DFT results

We ran HSE06 on r²SCAN geometries on an O atom (bonded to 3 Ga; 3.18 Å from the defect) at interstitial H (charge -1; as H on metal; nearest metals Ga at 1.5 Å, Ga at 3.0 Å, Ga at 3.1 Å, Ga at 3.1 Å and Ga at 3.2 Å) in Ga2O3 (amorphous) (remark: such values missed their lab check; a learned potential made the glass; usually not the lowest form at this charge) and found that its C_Q(¹⁷O) is 4.71 MHz.
We ran DFT-r2SCAN on an O atom (bonded to 1 In, 1 Ga and 1 Zn; to 2 In and 1 Ga without the defect; 2.94 Å from the defect) at an O vacancy holding one H (charge -1; as H on metal; the missing O was bonded to 3 In and 1 Zn; nearest metals Zn at 1.9 Å, In at 2.2 Å, In at 2.6 Å, In at 3.1 Å and Zn at 3.7 Å) in amorphous In-Ga-Zn oxide (In:Ga:Zn = 1:1:2) (remark: such values missed their lab check; a learned potential made the glass; metals trap two of the electrons, and in HSE06 such forms are almost never as stable as charge +1; includes a lasting rearrangement of the glass) and found that its C_Q(¹⁷O) is 4.61 MHz and its quadrupole asymmetry parameter η is 0.41.
We ran LAK on r²SCAN geometries on an O atom (bonded to 1 In and 2 Ga; 2.74 Å from the defect) at an O vacancy (charge 0; the missing O was bonded to 2 In and 1 Ga; nearest metals Ga at 1.2 Å, In at 1.8 Å, In at 2.6 Å, Ga at 3.3 Å and Zn at 3.6 Å) in low-density amorphous InGaZnO4 (5.53 g/cm³) (remark: such values missed their lab check; a learned potential made the glass) and found that its C_Q(¹⁷O) is 4.62 MHz.
We ran LAK on r²SCAN geometries on an O atom (bonded to 1 In and 2 Ga; 2.47 Å from the defect) at an O vacancy holding two H (charge 0; as two H on metals; the missing O was bonded to 3 Ga; nearest metals Ga at 1.8 Å, Ga at 2.0 Å, Ga at 2.4 Å, Ga at 2.8 Å and Zn at 3.2 Å) in amorphous In-Ga-Zn-O (In:Ga:Zn = 1:4:1) (remark: such values missed their lab check; a learned potential made the glass) and found that its C_Q(¹⁷O) is 5.89 MHz.
We ran DFT-r2SCAN on an O atom (bonded to 1 In and 3 Zn; 3.95 Å from the defect) at interstitial H (charge +1; as a hydroxyl; nearest metals Zn at 2.5 Å, In at 2.6 Å, In at 2.6 Å, Zn at 2.6 Å and Zn at 2.9 Å) in amorphous In-Zn oxide (In:Zn = 1:1) (remark: such values missed their lab check; a learned potential made the glass; includes a lasting rearrangement of the glass) and found that its C_Q(¹⁷O) is -1.53 MHz and its quadrupole asymmetry parameter η is 0.67.
We ran LAK on r²SCAN geometries on an O atom (bonded to 2 In and 1 Ga; 3.49 Å from the defect) at interstitial H (charge -1; as a hydroxyl; nearest metals Ga at 2.4 Å, Ga at 2.5 Å, Ga at 2.5 Å, Ga at 2.7 Å and In at 3.3 Å) in amorphous In-Ga-Zn oxide (In:Ga:Zn = 1:3:2) (remark: such values missed their lab check; a learned potential made the glass; it may ionize in a larger cell; metals trap two of the electrons, and in HSE06 such forms are almost never as stable as charge +1) and found that its C_Q(¹⁷O) is 2.60 MHz.
When an O atom (bonded to 2 Ga and 1 Zn; 2.86 Å from the defect) at an O vacancy holding one H (charge +1; as H on metal; the missing O was bonded to 3 Ga; nearest metals Ga at 1.8 Å, Ga at 2.0 Å, Ga at 2.3 Å, Ga at 3.3 Å and Zn at 3.4 Å) in amorphous GaZnO_x (Ga/Zn = 2/1) is calculated with LAK on r²SCAN geometries (remark: such values missed their lab check; a learned potential made the glass), the C_Q(¹⁷O) is 5.19 MHz.
When an O atom (bonded to 4 In; 3.52 Å from the defect) at an O vacancy holding two H (charge +2; as one H on metal and a hydroxyl; the missing O was bonded to 4 In; nearest metals In at 2.1 Å, In at 2.2 Å, In at 2.3 Å, In at 2.3 Å and In at 3.4 Å) in amorphous In-Ga-Zn oxide (In:Ga:Zn = 10:1:1) is calculated with HSE06 on r²SCAN geometries (remark: such values missed their lab check; a learned potential made the glass), the C_Q(¹⁷O) is 2.05 MHz.
When an O atom (bonded to 1 In, 1 Ga and 1 Zn; 3.85 Å from the defect) at interstitial H (charge -1; as a hydroxyl; nearest metals Zn at 2.5 Å, In at 2.5 Å, In at 2.5 Å, In at 2.7 Å and Zn at 2.9 Å) in amorphous In-Ga-Zn oxide (In:Ga:Zn = 4:2:3) is calculated with DFT-r2SCAN (remark: such values missed their lab check; a learned potential made the glass; it may ionize in a larger cell; metals trap two of the electrons, and in HSE06 such forms are almost never as stable as charge +1), the C_Q(¹⁷O) is 3.08 MHz and the quadrupole asymmetry parameter η is 0.68.
We ran r²SCAN with semicore states on an O atom (bonded to 2 In and 1 Ga at 1.86 to 2.15 Å) in amorphous In-Ga-Zn-O (In:Ga:Zn = 2:2:1) (defect-free quenched configuration #1) (remark: such values missed their lab check; a learned potential made the glass) and found that its C_Q(¹⁷O) is 2.77 MHz.
When an O atom (bonded to 2 Ga and 1 Zn; 3.69 Å from the defect) at an O vacancy holding two H (charge +2; as one H on metal and a hydroxyl; the missing O was bonded to 4 Zn; nearest metals Zn at 2.1 Å, Zn at 2.2 Å, Zn at 2.3 Å, Zn at 2.8 Å and Zn at 3.7 Å) in amorphous GaZnO_x (Ga/Zn = 1/5) is calculated with LAK on r²SCAN geometries (remark: such values missed their lab check; a learned potential made the glass), the C_Q(¹⁷O) is 4.75 MHz.
We ran HSE06 on r²SCAN geometries on an O atom (bonded to 2 In and 2 Zn at 1.93 to 2.22 Å) in amorphous In-Ga-Zn-O (In:Ga:Zn = 3:1:2) (defect-free quenched configuration #2) (remark: such values missed their lab check; a learned potential made the glass) and found that its C_Q(¹⁷O) is 3.61 MHz.
We ran HSE06 on r²SCAN geometries on an O atom (bonded to 4 In; 2.68 Å from the defect) at an O vacancy holding two H (charge 0; as two H on metals; the missing O was bonded to 4 In; nearest metals In at 2.1 Å, In at 2.2 Å, In at 2.7 Å, In at 3.0 Å and In at 3.5 Å) in amorphous InZnO_x (In/Zn = 2/1) (remark: such values missed their lab check; a learned potential made the glass; the structure isn't a minimum in HSE06) and found that its C_Q(¹⁷O) is -2.44 MHz.
We ran DFT-r2SCAN on an O atom (bonded to 3 In and 1 Ga at 1.87 to 2.61 Å) in amorphous InGaO_x (In/Ga = 1/1) (defect-free quenched configuration #3) (remark: such values missed their lab check; a learned potential made the glass) and found that its C_Q(¹⁷O) is 3.53 MHz and its quadrupole asymmetry parameter η is 0.49.
We ran DFT-r2SCAN on an O atom (bonded to 3 In and 1 Zn at 1.86 to 2.33 Å) in amorphous In-Ga-Zn-O (In:Ga:Zn = 5:1:3) (defect-free quenched configuration #3) (remark: such values missed their lab check; a learned potential made the glass; the sign means little, as η is near 1) and found that its C_Q(¹⁷O) is -1.43 MHz and its quadrupole asymmetry parameter η is 0.98.
When an O atom (bonded to 3 In and 1 Zn; 3.26 Å from the defect) at an O vacancy holding one H (charge +1; as H on metal; the missing O was bonded to 2 In and 2 Zn; nearest metals Zn at 1.9 Å, In at 2.0 Å, In at 2.2 Å, Zn at 2.4 Å and Zn at 3.0 Å) in amorphous In-Ga-Zn-O (In:Ga:Zn = 5:1:6) is calculated with HSE06 on r²SCAN geometries (remark: such values missed their lab check; a learned potential made the glass), the C_Q(¹⁷O) is -2.71 MHz.
When an O atom (bonded to 2 In and 1 Ga; 3.96 Å from the defect) at interstitial H (charge -1; as H on metal; nearest metals Zn at 1.7 Å, In at 2.0 Å, Ga at 2.7 Å, In at 3.2 Å and In at 3.3 Å) in amorphous In-Ga-Zn-O (In:Ga:Zn = 2:1:1) is calculated with DFT-r2SCAN (remark: such values missed their lab check; a learned potential made the glass; usually not the lowest form at this charge), the C_Q(¹⁷O) is 5.07 MHz and the quadrupole asymmetry parameter η is 0.41.
We ran LAK on r²SCAN geometries on an O atom (bonded to 3 Ga at 1.85 to 1.98 Å) (the higher in coupling of 2 such) in amorphous InGaO_x (In/Ga = 1/5) (defect-free quenched configuration #1) (remark: such values missed their lab check; a learned potential made the glass) and found that its C_Q(¹⁷O) is 5.57 MHz.
When an O atom (bonded to 3 In and 1 Ga at 1.98 to 2.18 Å) in amorphous In-Ga-Zn-O (In:Ga:Zn = 3:1:1) (defect-free quenched configuration #4) is calculated with r²SCAN with semicore states (remark: such values missed their lab check; a learned potential made the glass), the C_Q(¹⁷O) is 1.73 MHz.
We ran DFT-r2SCAN on an O atom (bonded to 1 In and 3 Ga; 3.86 Å from the defect) at an O vacancy holding two H (charge +2; as one H on metal and a hydroxyl; the missing O was bonded to 1 In and 2 Ga; nearest metals Ga at 1.8 Å, In at 2.1 Å, Ga at 2.2 Å, In at 3.3 Å and Ga at 3.6 Å) in amorphous InGaO_x (In/Ga = 1/2) (remark: such values missed their lab check; a learned potential made the glass; the structure isn't a minimum in HSE06) and found that its C_Q(¹⁷O) is 4.41 MHz and its quadrupole asymmetry parameter η is 0.46.
When an O atom (bonded to 4 Zn; 3.43 Å from the defect) at interstitial H (charge -1; as H on metal; nearest metals Zn at 1.6 Å, Zn at 1.7 Å, Zn at 2.7 Å, Zn at 2.8 Å and In at 2.8 Å) in amorphous InZnO_x (In/Zn = 1/5) is calculated with LAK on r²SCAN geometries (remark: such values missed their lab check; a learned potential made the glass; usually not the lowest form at this charge), the C_Q(¹⁷O) is 1.98 MHz.